Calculated properties

aqueous conversion of [In(CH2N5)2(OH)(H2O)3] (distorted octahedral, singlet, ligand bound by 2 ring N) to [In(CH2N5)(CH3N5)(OH)2(H2O)2] (octahedral, singlet, ligand bound by 2 ring N, protonated at ring N), balanced by liquid water; ligand, in any protonation state: 5-aminotetrazolate
functional: PBE0-D3(BJ)/SMD//B3LYP-D4 with no outer waters
remark: not checked against measurements
ΔG°(25 °C): -3.6 kJ/mol

aqueous conversion of [Pb(C2H5O7P2)(H2O)3]⁻ (roughly square pyramidal, singlet, ligand bound by 2 phosphoryl O, protonated at alcohol O and phosphoryl O) to [Pb(C2H5O7P2)]⁻ (trigonal pyramidal, singlet, ligand bound by 3 phosphoryl O, protonated at alcohol O and phosphoryl O), balanced by liquid water; ligand, in any protonation state: 1-hydroxyethane-1,1-diphosphonate
functional: r2SCAN-D4/SMD//B3LYP-D4 with no outer waters
remark: not checked against measurements
ΔG°(25 °C): -14.7 kJ/mol

aqueous conversion of [WO2(C2H3O2)(OH)(H2O)2] (distorted octahedral, singlet, ligand bound by 1 carboxyl O) to [WO2(C2H3O2)(OH)(H2O)] (octahedral, singlet, ligand bound by 2 carboxyl O), balanced by liquid water; ligand, in any protonation state: acetate
functional: PBE0-D3(BJ)/SMD//B3LYP-D4 with no outer waters
remark: not checked against measurements
ΔG°(25 °C): -2.3 kJ/mol

aqueous conversion of [Bi(C2H7NO)(OH)(H2O)3]²⁺ (pentagonal pyramidal, singlet, ligand bound by 1 alcohol OH and 1 amine N, protonated at coordinated alcohol O) to [Bi(C2H6NO)(H2O)5]²⁺ (pentagonal bipyramidal, singlet, ligand bound by 1 alcohol O and 1 amine N), balanced by liquid water; ligand, in any protonation state: ethanolamine
functional: LC-ωPBE-D3(BJ)/SMD//B3LYP-D4 with no outer waters
remark: not checked against measurements
ΔG°(25 °C): 10.9 kJ/mol

aqueous conversion of [Ti(C2H3O2)2(OH)3]⁻ (distorted octahedral, singlet, ligand bound by 3 carboxyl O) to [TiO(C2H3O2)2(OH)(H2O)2]⁻ (octahedral, singlet, ligand bound by 2 carboxyl O), balanced by liquid water; ligand, in any protonation state: acetate
functional: r2SCAN-D4/SMD//B3LYP-D4 with no outer waters
remark: not checked against measurements
ΔG°(25 °C): 17.8 kJ/mol

aqueous conversion of [Sb(C4H4O6)(OH)4]⁻ (octahedral, singlet, ligand bound by 1 alcohol O and 1 carboxyl O, protonated at alcohol O and carboxyl O) to [Sb(C4H3O6)(OH)3]⁻ (octahedral, singlet, ligand bound by 1 alcohol O and 2 carboxyl O, protonated at alcohol O), balanced by liquid water; ligand, in any protonation state: L-tartrate
functional: ωB97M-V/SMD//B3LYP-D4 with no outer waters
remark: not checked against measurements
ΔG°(25 °C): -2.4 kJ/mol

aqueous conversion of [Ce(C2H5O7P2)(OH)(H2O)4] (dodecahedral, singlet, ligand bound by 3 phosphoryl O, protonated at alcohol O and phosphoryl O) to [Ce(C2H5O7P2)(OH)(H2O)3] (pentagonal bipyramidal, singlet, ligand bound by 3 phosphoryl O, protonated at alcohol O and phosphoryl O), balanced by liquid water; ligand, in any protonation state: 1-hydroxyethane-1,1-diphosphonate
functional: ωB97M-V/SMD//B3LYP-D4 with no outer waters
remark: not checked against measurements
ΔG°(25 °C): -1.9 kJ/mol

aqueous conversion of [VCl5(H2O)]⁻ (octahedral, doublet) to [VCl5]⁻ (trigonal bipyramidal, doublet), balanced with H2O(l)
functional: LC-ωPBE-D3(BJ)/SMD//B3LYP-D4 with no outer waters
remark: not checked against measurements
ΔG°(25 °C): 4.3 kJ/mol

aqueous conversion of [Ce(SO4)(H2O)7]²⁺ (tricapped trigonal prismatic, singlet, ligand bound by 2 sulfuryl O) to [Ce(SO4)(H2O)7]²⁺ (square antiprismatic, singlet, ligand bound by 1 sulfuryl O), ligand, in any protonation state: sulfate
functional: PBE0-D3(BJ)/SMD//B3LYP-D4 with no outer waters
remark: not checked against measurements
ΔG°(25 °C): -6.5 kJ/mol

aqueous conversion of [WF2(OH)2(H2O)2] (distorted octahedral, triplet) to [WOF2(H2O)3] (octahedral, singlet), balanced with H2O(l)
functional: ωB97M-V/SMD//B3LYP-D4 with no outer waters
remark: not checked against measurements
ΔG°(25 °C): 49.3 kJ/mol

aqueous conversion of [Ta(C6H5O)(OH)5]⁻ (octahedral, singlet, ligand bound by 1 phenolic O) to [TaO(C6H5O)(OH)3]⁻ (square pyramidal, singlet, ligand bound by 1 phenolic O), balanced by liquid water; ligand, in any protonation state: phenolate
functional: LC-ωPBE-D3(BJ)/SMD//B3LYP-D4 with no outer waters
remark: not checked against measurements
ΔG°(25 °C): 2.2 kJ/mol

aqueous conversion of [Cu(C4H4O5)(H2O)3]⁻ (roughly seesaw, singlet, ligand bound by 1 carboxyl O, protonated at alcohol O) to [Cu(C4H4O5)(H2O)2]⁻ (T-shaped, singlet, ligand bound by 1 carboxyl O, protonated at alcohol O), balanced by liquid water; ligand, in any protonation state: L-malate
functional: LC-ωPBE-D3(BJ)/SMD//B3LYP-D4 with no outer waters
remark: not checked against measurements
ΔG°(25 °C): 2.5 kJ/mol